Computed values

| compound | symmetry | theory | remark | n-type doping limit below G0W0's conduction-band bottom [eV] |
|---|---|---|---|---|
| Cs₂GeMgSe₂Te₂ | P-42₁m | r2SCAN for the defects, against the other code's G0W0 band edges | relaxed again to a volume 10% larger than its try's | 1.14 |
| Ba2Ti3O8 | Pmmn | r2SCAN for the defects, against the other code's G0W0 band edges | - | -0.21 |